formula & symmetry & theory & remark & energy of mixing from CaBiO2I and CaBiO2Br in the Cmcm structure [meV/atom] \\
\hline
Ca$_{2}$Bi$_{2}$O$_{4}$IBr & #6 & MACE-MPA-0+D3(BJ) (machine-learned potential) & - & 6.284 \\
Ca$_{4}$Bi$_{4}$O$_{8}$IBr$_{3}$ & #8 & HSE06 & doubtful: it includes the strain energy of another functional's geometry & 2.657 \\